{"compound": "orthorhombic Cu2ZnZrSe4", "space_group": "Fmm2", "method": "PET-OMat-S (machine-learned potential)", "average volume per atom [Å^3/atom]": 23.6}
{"compound": "C3IN", "space_group": "P21/m", "method": "r²SCAN+D3(BJ)", "conduction-band effective mass [m_0]": 0.80}